Simulation summary

1. GaAs, Ir_i center, charge +2, spin 1/2, about Cs symmetry, nucleus: Ir with 4 As at 2.42 to 2.46 Å and 1 Ga at 2.43 Å, part of the defect and with the most spin: r²SCAN on HSE06 geometries (remark: transition-metal guests' couplings missed their lab check; the orbital term is left out, and may be large; the isotropic part lacks core polarization; in a test radical the isotropic part was over 25% off the all-electron value) anisotropic ¹⁹³Ir hyperfine constant b (A∥ = a + 2b) 16.3 MHz
2. corundum (Al2O3), Ir_Al center, charge -2, spin 1, about C3 symmetry, nucleus: Ir with 6 O at 2.13 to 2.32 Å, part of the defect and with the most spin: r²SCAN on HSE06 geometries (remark: transition-metal guests' couplings missed their lab check; this charge is never the stable one; the orbital term is left out, and may be large; the isotropic part lacks core polarization; in a test radical the isotropic part was over 25% off the all-electron value) anisotropic ¹⁹³Ir hyperfine constant b (A∥ = a + 2b) -2.29 MHz